{"compound": "Ba2SrS3", "space_group": "P-3m1", "method": "SOGGA11-X", "calculated band gap Eg [eV]": 4.94}
{"compound": "rubidium strontium thallium chloride (RbSrTlCl6)", "space_group": "P312, No. 149", "method": "DFT (LDA)", "me* [m_0]": 0.88}
{"compound": "Au3InSb2", "space_group": "I4/mmm", "system": "+1.8% shear strain between [100] and [001]", "method": "r2SCAN+D4", "DOS near EF (about ±0.2 eV) [states/eV per atom]": 0.390}
{"compound": "ruthenium palladium phosphide (RuPdP)", "space_group": "P4/nmm, No. 129", "method": "DFT-HSE06", "remark": "doubtful: it includes the strain energy of another functional's geometry", "heat of formation [eV atom⁻¹]": -0.66}
{"compound": "TlSiP", "space_group": "R3m, No. 160", "method": "MACE-MPA-0 (machine-learned potential)", "bulk modulus B0 [GPa]": 60}
{"compound": "AlIn3P3Sb", "space_group": "Pm", "system": "+1.2% uniaxial strain along [100]", "method": "DFT-HSE06", "calculated lowest direct band-gap energy E_dir [eV]": 0.850, "strain energy per atom [meV/atom]": 0.745, "uniaxial stress (+ tensile, − compressive) [GPa]": 0.771}
{"compound": "SrLaIr4 intermetallic", "space_group": "F-43m, No. 216", "method": "DFT-PBEsol", "Poisson's ratio (Voigt–Reuss–Hill average)": 0.357, "aggregate compressional wave velocity VP [km/s]": 4.169, "transverse acoustic velocity vT in polycrystalline form [km/s]": 1.967, "ΘD (elastic) [K]": 248.8}
{"compound": "MgZn2Se3", "space_group": "P63mc", "method": "DFT-r2SCAN", "me* [m_0]": 0.15}
{"compound": "Ba2LiAuAs2", "space_group": "P-6m2", "system": "+2% biaxial strain in the (10-10) plane", "method": "DFT-HSE06", "strain energy per atom [meV/atom]": 6.013, "mean in-plane normal stress in the tension-positive convention [GPa]": 1.724}
{"compound": "aluminum bismuth oxide (AlBiO3)", "space_group": "C2/m, No. 12", "method": "r2SCAN+D3(BJ)", "εs": 20.9, "measured": "AlBiO3 (rhombohedral, R3c): static permittivity 94.2 (ceramic, 298 K)"}
{"compound": "AlInSTe", "space_group": "Pm, No. 6", "system": "(001)-plane biaxial strain: +1%", "method": "r2SCAN0", "calculated band gap Eg [eV]": 2.11}
{"compound": "TiCu intermetallic", "space_group": "Pmma, No. 51", "method": "r2SCAN+SOC", "DOS near EF (about ±0.2 eV) [states/eV per atom]": 0.718, "max. atomic spin moment ms [μB]": 0.640, "maximum absolute site-resolved orbital moment m_orb [μB]": 0.003}